| crystal | symmetry | case | functional | remark | result |
|---|---|---|---|---|---|
| HfO2 | Pca21, orthorhombic | nearest-neighbor Ti_Hf–O_i pair, charge -1, spin 1/2, about C1 symmetry, nucleus: Ti with 7 O at 1.86 to 2.44 Å, part of the defect, 2.96 Å from the atom with the most spin | HSE | transition-metal guests' couplings missed their lab check; this charge is never the stable one; the electron may be partly the host's own | principal ⁴⁷Ti hyperfine value (smallest in size) 1.76 MHz; principal ⁴⁷Ti hyperfine value (middle in size) 1.92 MHz; principal ⁴⁷Ti hyperfine value (largest in size) 2.36 MHz; core-polarization part of the isotropic ⁴⁷Ti hyperfine coupling -0.89 MHz |
| amorphous-phase La2Si2O7 | - | reaction La-O + NH3 → La-NH2 + H-O of one molecule with one La-O bond, at one 2.68 Å bond picked as typical, with the attacked La bonded to 7 O, and the leaving O to 1 Si and 3 La at angles of 88°, 102° and 105° to the bond, in the product | r2SCAN+rVV10 | a learned potential made the glass; other bonds change too | Bader charge of the attacked La 2.19 e; Bader charge of the leaving O -1.52 e; Bader charge of the molecule's N -1.39 e; Bader charge of the transferred H 0.67 e |
| low-cristobalite SiO2(101) (single-silanol coverage: 4.9 nm⁻²) | - | band of the O-H stretch of hydrogen-bonded OH bonded to Hf and Si (one mode per cell) at the reacting site before the step O-HfI3* + H2S → O-HfI2(SH)* + HI (earlier: HfI4 binds at O-H and loses I as HI), 1.6 nm² cell | r2SCAN+rVV10 | not checked against measurements | infrared intensity (per cell, field normal to the surface) 2.0 km/mol |
| clean silicon (111) surface with its 2×2 adatom–rest-atom reconstruction | - | Al atom (in CH3AlCl; bonded to C and Cl, and to 2 Si of the surface) of reacted AlMe2Cl (split into CH3AlCl (on Si) and CH3 (on Si)), coverage 0.65 per nm² | HSE06 ΔSCF on r2SCAN+rVV10 geometries | not checked against measurements; the real surface's full reconstruction is left out; other products may be lower | core-level Al 2p3/2 binding-energy shift (relative to Al bonded to 2 C and Cl in gaseous AlMe2Cl) -2.26 eV |
| m-ZrO2 | - | nearest-neighbor F_O–Hf_Zr pair, charge 0, spin 1/2, on the O site with 3 Zr at a mean 2.09 Å, about C1 symmetry, nucleus: Zr with 7 O at 2.07 to 2.26 Å, 3.39 Å from the atom with the most spin | DD-PBE0 on HSE06 geometries | hardly checked against measurements for such a metal; the orbital term is left out, and may be large; the isotropic part lacks core polarization | axial ⁹¹Zr hyperfine coupling b (A∥ = a + 2b) 1.09 MHz |
| bare bixbyite Y2O3(111) surface | - | reaction YCl3(PEt3)* + 3 H* (on O) → Y vacancy holding 3 H + YCl3(PEt3)(g) at a top Y atom (originally bonded to 5 O), 1.94 nm² cell | RPBE//r2SCAN+rVV10 | not checked against measurements; a state may be metastable | desorption energy of the etch product 3.59 eV |
| amorphous In-Ga-Zn oxide (In:Ga:Zn = 1:1:4) | - | In atom (bonded to 4 O at 2.03 to 2.10 Å), defect-free, quenched sample 5 | r2SCAN with semicore states | such values missed their lab check, which had only other elements; a learned potential made the glass | quadrupole coupling C_Q of ¹¹⁵In -200 MHz |
| Al(CH3)2 adsorbed on Al-terminated RuAl(100) precovered with 14.9 F per nm² | - | 1.07 nm² cell | optB88-vdW//rev-vdW-DF2 | the same calculation in rev-vdW-DF2 missed its lab check on clean surfaces; the surface itself rearranges; it binds differently on the clean surface | change in adsorption energy from the clean surface (positive if weaker) -1.99 eV |
| SiO2 on GaN(1-100) | - | Ga atom (bonded to 3 N at 1.97 to 2.07 Å and 1 Ga at 2.65 Å; 1.9 Å from the defect's centre; 4.5 Å into the GaN from the interface) (the higher in binding energy of 2 such) at an N vacancy (charge -1; 3.4 Å into the GaN from the interface) in a stack | PBEsol ΔSCF on HSE06 geometries | atoms' shifts narrowly missed their lab check; one small model of the interface | core-level Ga 2p binding-energy shift (relative to the same atom without the defect) -0.89 eV; initial-state part of the Ga 2p shift (relative to the same atom without the defect) -0.43 eV; final-state (screening) part of the Ga 2p shift (relative to the same atom without the defect) -0.46 eV |
| single Co adatom at a close-packed step of fcc Co(100) | - | - | transition-state theory on RPBE | the same calculation in r2SCAN+rVV10 missed its lab check on barriers | rate per path of hopping on the terrace (25 °C) 7.3 s⁻¹; rate per path of hopping on the terrace (100 °C) 1600 s⁻¹; rate per path of hopping on the terrace (250 °C) 770000 s⁻¹; rate per path of hopping on the terrace (400 °C) 2.3e+07 s⁻¹ |
| the reaction Ni(CH2CHCH)* → Ni* + CH2CHCH* on Al/Ni-terminated NiAl(110) precovered with 6.4 Al(CH3) per nm² | - | 0.94 nm² cell | optB88-vdW//rev-vdW-DF2 | the same calculation in rev-vdW-DF2 missed its lab check on clean surfaces' barriers; the layer rearranges into a higher form than its reference, and a lower one may exist; an adsorbed state may be short-lived | activation barrier from the adsorbed reactant 0.49 eV; reverse activation barrier from the separately adsorbed products 0.49 eV |
| an adlayer of NH on Al-terminated D023-ZrAl3(110) | - | 1.47 nm² cell | rev-vdW-DF2 | - | work function (8.2 per nm²) 3.39 eV; mean Bader charge per adsorbate (8.2 per nm²) -1.58 e; work function (10.2 per nm²) 3.17 eV; mean Bader charge per adsorbate (10.2 per nm²) -1.58 e |